DFT results

Crystal; Space group; Case; Method; Remark; Threshold Xe ion energy for any lasting displacement damage [eV]; Minimum incident electron energy to transfer the threshold displacement energy (any surviving defect) [keV]
GaN; P6₃mc; struck Ga lattice atom, wurtzite (B4), 4-fold coordinated by N, 192-atom box at 0 K, initial momentum tilted about 3° from [0001̄] and 69° from the bond vector toward a neighbor, with the N atom 3.2 Å ahead lying 0.2 Å off the recoil axis; r2SCAN molecular dynamics; "not checked against measurements; from the kinematics of one head-on collision with a free atom"; 54.2; 851
GaP; F4̄3m; struck Ga lattice atom, 4 P nearest neighbours, 144-atom supercell at 0 K, initial velocity ~3° from [100] and 53° from the vector to one of those neighbours, aimed to miss the P atom 4.2 Å ahead by 1.8 Å; r2SCAN molecular dynamics; "not checked against measurements; from the kinematics of one head-on collision with a free atom"; 19.9; 409
Sb₂Te₃; -; struck Sb lattice atom, tetradymite structure, recoiling atom with 6 Te bonds, 140-atom supercell, 0 K, at the r2SCAN+rVV10 lattice, about 3° off the reversed bond vector of one neighbour, 3° from the nearest bond, 127° from the c axis, trajectory line 0.2 Å from the Te atom 3.2 Å ahead; r2SCAN molecular dynamics; "not checked against measurements; from the kinematics of one head-on collision with a free atom"; 21.6; 708
AlF₃; -; struck F lattice atom, α-AlF₃, recoil atom with 2 Al neighbours, 176 atoms, 0 K, launched along [-0.81 -0.19 1 0.1] at 79° to the nearest bonded neighbour, passing 0.8 Å from the F atom 3.3 Å along the track; r2SCAN molecular dynamics; "not checked against measurements; may depend on the cell's size, as an interstitial ended nearer an image of its vacancy; from the kinematics of one head-on collision with a free atom"; 77.4; 240